Crystal, Space group, Case, Functional, Remark, Defect formation enthalpy ΔH_f [eV]
Rb2Mn3Se4, Ibam, "neutral vacant Mn site (site 2 of 2), relative to the pure elements, supercell of 36 atoms", r2SCAN meta-GGA, not the ground state, 2.2
MgHfNi4, F-43m, "neutral H in an interstitial position, relative to the pure elements, supercell of 24 atoms", DFT-LDA, doubtful: it includes the strain energy of another functional's geometry, 0.0
Mg3Ni4P4, C2/m, "neutral Ni antisite on the Mg site (6-fold site), relative to the pure elements, supercell of 33 atoms", r2SCAN meta-GGA, -, 1.2
AcScO3, Imma, "neutral Ac antisite on the Sc site, relative to the pure elements, supercell of 30 atoms", HSE06 hybrid DFT, -, 4.6
SnGe2Si3N8, Pm, "neutral vacant N site (site 6 of 8), relative to the pure elements, supercell of 28 atoms", r2SCAN meta-GGA, -, 3.4
SrAu3Ge, C2/m, "neutral vacant Ge site, relative to the pure elements, supercell of 30 atoms", PET-OMAD-S (machine-learned potential), -, 1.7
TlSnCl3, P-1, "neutral Sn interstitial, relative to the pure elements, supercell of 30 atoms", PET-OMat-S (machine-learned potential), doubtful: it includes the strain energy of another functional's geometry, 1.9
VPt6Pd, P4/mmm, "neutral vanadium antisite on the Pd site, relative to the pure elements, supercell of 32 atoms", PET-OMat-S (machine-learned potential), -, -1.3
MgLa2Zn3Al4, P-4m2, "neutral Mg antisite on the Al site (site 2 of 3), relative to the pure elements, supercell of 30 atoms", DFT (PBEsol), -, 0.5
NaRhSe2, R-3m, "neutral Se antisite on the Rh site, relative to the pure elements, supercell of 28 atoms", r²SCAN+rVV10, doubtful: it includes the strain energy of another functional's geometry, 2.5
Cs2NaBiCl6, Fm-3m, "neutral Cl vacancy, 30-atom cell, from the pure elements", HSE06 hybrid DFT, doubtful: it includes the strain energy of another functional's geometry, 2.9
AgHg2I5, P1, "neutral Hg antisite on the Ag site, relative to the pure elements, supercell of 32 atoms", MS0, doubtful: it includes the strain energy of another functional's geometry, 0.9
Ni4AgAl5, P4/mmm, "neutral Ag vacancy, 40-atom cell, from the pure elements", HSE06 hybrid DFT, doubtful: it includes the strain energy of another functional's geometry, 0.6
ZrTi7N8, Cmmm, "neutral vacant N site (site 2 of 3), relative to the pure elements, supercell of 32 atoms", DFT (PBEsol), -, 2.9
Ga7AlAs2Sb6, Cm, "neutral O interstitial, 32-atom cell, from the pure elements", vdW-DF, doubtful: it includes the strain energy of another functional's geometry, -1.6
N2H3I3, P2_1/m, "neutral vacant H site (site 1 of 2), relative to the pure elements, supercell of 32 atoms", r²SCAN+D3(BJ), -, 2.2